{"formula": "reaction SiF* → F* + Si* on Si-terminated C54-TiSi2(111) precovered with 8.8 Si per nm²", "case": "slab cell with a surface area of 1.36 nm²", "xc": "rev-vdW-DF2", "length of the breaking F-Si bond in the transition state [Å]": 2.07, "imaginary frequency of the transition state (magnitude, rigid slab) [cm^-1]": 145, "Q_ads^TS (Bader, net) [e]": -0.57, "zero-point vibrational energy correction to the forward reaction barrier [eV]": -0.04}